First-principles data

At the GGA-PBEsol level, the band of the Si-H stretch of SiH bonded to two Cl and O (one mode per cell) at the reacting site before the step O-SiHCl2* + H2O → O-SiHCl(OH)* + HCl (earlier: SiHCl3 binds at O-H and loses Cl as HCl) on a-SiO₂ (4.1 OH/nm²) (1.5 nm² cell) (remark: one small patch, and a learned potential made the glass) shows a mean bond length ⟨r⟩ of the stretching bonds of 1.478 Å. At the a collision-limit estimate on r²SCAN-D4//PBE0-D3(BJ) level, the gas-phase reaction Ti(SiCl3)Cl3 → TiCl3 + SiCl3 (remark: not checked against measurements) shows an upper-bound log10 k(p→∞) at 200 °C, with k in s⁻¹ of 0.3, an upper-bound log10 k(p→∞) at 300 °C, with k in s⁻¹ of 3.7 and an upper-bound log10 k(p→∞) at 400 °C, with k in s⁻¹ of 6.1. At the GGA-PBEsol level, polar orthorhombic (Pca21) HfO2 with La on 6.25% of the cation sites, Sc on 6.25% of the cation sites and compensating vacancies on 3.12% of the O sites (stress-free, one quasi-random Hf28La2Sc2O62 cell, lowest unconstrained path found for polarization reversal in 32 formula units) (remark: not checked against measurements) shows a ΔE_sw (switching barrier) of 39.0 meV per formula unit. According to r2SCAN meta-GGA, interstitial Mo in wurtzite BeO [P63mc] (remark: the guest may have taken a host atom's site) has a closest molybdenum–oxygen distance, charge state +5 of 1.71 Å and a closest molybdenum–oxygen distance, charge state +4 of 1.84 Å. According to HSE06 hybrid DFT, migration of the Br interstitial in bixbyite indium oxide (path: the lowest for long-range travel, charge +1) (remark: not checked against measurements) has an E_m of 1.19 eV. At the rev-vdW-DF2 level, hexafluorobutadiene adsorbed on bare Ni(111) (coverage 1.20 per nm², intact) shows a min. d(C–Ni), adsorbate C to surface Ni of 1.91 Å. According to HISS, V_O+NH near the interface of amorphous HfO₂ on amorphous In₂O₃ (6.5 Å into the amorphous In2O3 from interface 1) (remark: one site in one model; not checked against measurements) has a free-radical NH binding energy (positive for binding), total charge 0 unchanged of 4.98 eV. At the DD-PBE0 level, O at an interstitial site in amorphous In-Ga oxide (In:Ga = 1:1 at. ratio) (at a site where it rests at charge 0 as a peroxide ion, with O bonded to Ga at 1.90 Å, In at 2.43 Å, and O bonded to In at 2.12 Å, In at 2.14 Å, Fermi level at the conduction band minimum, against ½O2) (remark: a learned potential made the glass; not checked against measurements, and a related check on crystals missed; a single hole may be bound too weakly; one site in one model) shows a defect formation energy, q = -1 of 0.33 eV. At the r2SCAN meta-GGA level, an In atom (with a share of the trapped electrons; neighbours O at 2.10, 2.14, 2.16 and 2.47 Å; nearest metal Ga at 2.65 Å; 2.58 Å from the defect) at interstitial H (charge -1; as a hydroxyl; nearest metals Zn at 2.3 Å, In at 2.5 Å, Zn at 2.5 Å, In at 2.6 Å and Ga at 2.7 Å) in amorphous InGaZnO_x (In/Ga/Zn molar ratio 2/1/2) (remark: a learned potential made the glass; it may ionize in a larger cell; metals trap two of the electrons, and in HSE06 such forms are almost never as stable as charge +1; includes a lasting rearrangement of the glass) shows a n_s(defect) − n_s(no defect) within the same atom's sphere of 0.15. According to RPBE//rev-vdW-DF2, the reaction AlH2(N(CH3)3)* → AlH2* + N(CH3)3* on Al/Sc-terminated Al3Sc(111) (remark: this method puts whole depositions too far uphill) has a reaction energy E_rxn, non-interacting separate adsorbates of 0.19 eV. At the GGA-PBEsol level, zinc- and hafnium-codoped wurtzite AlN, with 8.33% and 8.33% of cation sites occupied, respectively ((0001) film at +3% biaxial strain, one quasi-random Al40Zn4Hf4N48 cell, single domain) (remark: the same calculation in r2SCAN+rVV10 missed its lab check) shows an effective piezoelectric coefficient d33,f of a clamped film along the film normal of 12.71 pm/V. At the r²SCAN-D4//ωB97X-D3(BJ) level, the dissociative (e,2e) ionization of gas-phase Ba(OH)₂ to OH⁺ and neutral Ba(OH) (remark: not checked against measurements) shows a thermochemical reaction threshold ΔE(0 K) of 17.43 eV.